Simulation summary

PBEsol gives Hf3CN2 (No. 71) (in the Ti3CN2 lattice) a ρ(300 K) of 5.7 μΩ·cm.

PBEsol predicts that Ru2AuAl3 (Cmmm) has a ρ(300 K) of 5.9 μΩ·cm.

r2SCAN gives YNiAl (P-62m) a ρ(300 K) of 41.1 μΩ·cm.

PBEsol predicts that Nb2Ta2CN3 (P3m1) has a ρ(300 K) of 60.6 μΩ·cm.

PBEsol gives CaTi2Ir2 (No. 139) a ρ(300 K) of 35.0 μΩ·cm.

PBEsol gives TaMoZn4 (F-43m) (on the lattice of ZrMoZn4) a ρ(300 K) of 46.4 μΩ·cm.

r2SCAN predicts that ordered Hf0.5Zr0.5W2 (No. 216) has a ρ(300 K) of 11.2 μΩ·cm.

PBEsol predicts that WRhCu2 (P4/mmm) has a ρ(300 K) of 38.3 μΩ·cm.

PBEsol predicts that Ti2Cu (No. 139) has a ρ(300 K) of 25.2 μΩ·cm.

PBEsol gives La2InSi2 (No. 71) a ρ(300 K) of 44.9 μΩ·cm.

PBEsol gives W2ZnSi3 (P4mm) a ρ(300 K) of 89.4 μΩ·cm.

PBEsol predicts that Lu2AsTe (R3m) has a ρ(300 K) of 33.6 μΩ·cm.

PBEsol gives IrPdO2 (No. 166) a ρ(300 K) of 21.2 μΩ·cm.

PBEsol gives MoRu2 (No. 15) a ρ(300 K) of 18.6 μΩ·cm.

PBEsol predicts that Sc6Sn2C (No. 225) has a ρ(300 K) of 45.0 μΩ·cm.

PBEsol gives Ta4NbVN6 (P-6) (remark: doubtful) a ρ(300 K) of 26.6 μΩ·cm.